Calculations on Lu vacancy in Al3Lu (Pm-3m) with RPBE (remark: the same calculation in r2SCAN missed its lab check on diffusion in compounds) yield an effective energy of formation of the defect at 300 °C, stoichiometric crystal of 1.10 eV.
With RPBE, we obtain for the scandium vacancy on the scandium-terminated (111) face of ScAl in the CsCl structure (unreconstructed surface, lowest-energy termination) (remark: not checked against measurements; uses lower magnetic states in which it wasn't relaxed; this ideal face wouldn't be stable in equilibrium) an effective formation energy at 300 °C relative to the stoichiometric bulk crystal of 0.32 eV.
With DFT-r2SCAN, we obtain for Al vacancy in Zr3Al (Pm-3m) (remark: this method missed its lab check on diffusion in compounds) an effective energy of formation of the defect at 300 °C, stoichiometric crystal of 2.39 eV.
Calculations on Os_Al-V_Al pair in Os2Al3 (I4/mmm, No. 139) with RPBE (remark: the same calculation in r2SCAN missed its lab check on diffusion in compounds; its lowest form is Os vacancy plus 2 × Os on Al's site; uses lower magnetic states in which it wasn't relaxed) yield an effective energy of formation of the defect at 300 °C, stoichiometric crystal of 2.69 eV.
Calculations on Ru_Al-V_Al pair in RuAl (Pm-3m, No. 221) with RPBE (remark: the same calculation in r2SCAN missed its lab check on diffusion in compounds; its lowest form is Ru vacancy plus 2 × Ru on Al's site; uses lower magnetic states in which it wasn't relaxed) yield an effective energy of formation of the defect at 300 °C, stoichiometric crystal of 2.82 eV.
Calculations on a Sc_{i} center in ScSi (Cmcm, No. 63) with DFT-r2SCAN (remark: not checked against measurements; uses lower magnetic states in which it wasn't relaxed) yield an effective energy of formation of the defect at 300 °C, stoichiometric crystal of 5.76 eV.
Calculations on the Al vacancy on Al-terminated D023 Al3Zr(110) (unreconstructed surface, lowest-energy termination) with DFT-r2SCAN (remark: not checked against measurements) yield an effective formation energy at 300 °C relative to the stoichiometric bulk crystal of 0.69 eV.
Calculations on the Ca adatom on Al-terminated I4/mmm Al4Ca(101) (ideal cut, lowest-energy termination) with DFT-r2SCAN (remark: not checked against measurements; this ideal face wouldn't be stable in equilibrium) yield an effective formation energy at 300 °C relative to the stoichiometric bulk crystal of -0.55 eV.
Calculations on the Ru adatom on Ru/Si-terminated Pnma Ru2Si(010) (bulk-truncated surface) with DFT-PBEsol (remark: not checked against measurements; its lowest form is Ru on Si's site plus Si adatom; this ideal face wouldn't be stable in equilibrium) yield an effective formation energy at 300 °C relative to the stoichiometric bulk crystal of 1.30 eV.
Calculations on Al vacancy in Al2La (Fd-3m) with DFT-PBEsol (remark: the same calculation in r2SCAN missed its lab check on diffusion in compounds) yield an effective energy of formation of the defect at 300 °C, stoichiometric crystal of 1.48 eV.
Calculations on a v_{Sc} center in Al2Sc (Fd-3m, No. 227) with DFT-PBEsol (remark: the same calculation in r2SCAN missed its lab check on diffusion in compounds) yield an effective energy of formation of the defect at 300 °C, stoichiometric crystal of 2.11 eV.
Calculations on an Al_{i} center in Al2Y (Fd-3m, No. 227) with DFT-PBEsol (remark: not checked against measurements) yield an effective energy of formation of the defect at 300 °C, stoichiometric crystal of 3.67 eV.